Calculated properties

- ordered Zr$_{0.5}$Ti$_{0.5}$S$_3$ [Pm, no. 6]: hybrid DFT (HSE06) calculated band gap 1.48 eV
- Cs$_2$RuPbH$_6$ [Fm$\bar{3}$m, no. 225]: hybrid DFT (HSE06) calculated band gap 1.50 eV
- Ca4LaMg4In [P4/mmm]: DFT (PBE) calculated band gap 0.00 eV
- ZnGa$_2$Se$_4$ [Fd$\bar{3}$m, no. 227]: HSE06+D3 calculated band gap 1.46 eV; vs experimental value: ZnGa2Se4 (phase not stated): band gap = 2.2 eV (298 K, approximate)
- PbCdS$_2$ [R$\bar{3}$m, no. 166]: DFT (r2SCAN) calculated band gap 1.21 eV
- ZnHfTeO6 [P321]: r2SCANh calculated band gap 4.88 eV
- ThTaN$_3$ [Pm$\bar{3}$m, no. 221]: DFT (PBE) calculated band gap 0.10 eV
- La2MgZn2 [Cmmm]: DFT (r2SCAN) calculated band gap 0.00 eV
- K$_2$OsSnH$_6$ [Fm$\bar{3}$m, no. 225]: hybrid DFT (HSE06) calculated band gap 1.70 eV
- K$_2$PtAs$_2$ [Cmcm, no. 63]: hybrid DFT (HSE06) calculated band gap 1.57 eV
- RaAg2SnTe4 [I222]: hybrid DFT (HSE06) calculated band gap 0.24 eV
- LaNi3Zn2 [P6/mmm]: DFT (r2SCAN) calculated band gap 0.00 eV
- ScZr$_2$ICl$_6$ [P312, no. 149]: hybrid DFT (HSE06) calculated band gap 0.33 eV
- YAu$_2$ [P6/mmm, no. 191]: DFT (PBE) calculated band gap 0.00 eV
- LiAl(SO4)2 [C2]: hybrid DFT (HSE06) calculated band gap 7.69 eV
- TlPb$_2$BiO$_4$ [P4/nmm, no. 129]: hybrid DFT (HSE06) calculated band gap 2.74 eV